First-principles data

1. the gas-phase ion-pair formation e⁻ + WOCl4(thf) → WOCl4⁻ + THF⁺ + e⁻, thf: tetrahydrofuran: r2SCAN-D4//ωB97X-D3(BJ) (remark: not checked against measurements) thermochemical reaction threshold ΔE(0 K) 6.39 eV
2. Si3≡Si• dangling bond near the SiO2/Si(001) interface, 0.7 Å into the Si from interface 2, total charge 0, reaction: Si-H + H2O → Si-OH + H2: r2SCAN+rVV10 + transition-state theory with a kT/h prefactor (remark: one path at one site in one model; not checked against measurements) log10(k_forward [s⁻¹]), ZPE included, at 125 °C -6.0, log10(k_forward [s⁻¹]), ZPE included, at 400 °C 1.9, common logarithm of the zero-point-corrected back-reaction rate in s⁻¹ at 125 °C -10.3, common logarithm of the zero-point-corrected back-reaction rate in s⁻¹ at 400 °C -0.6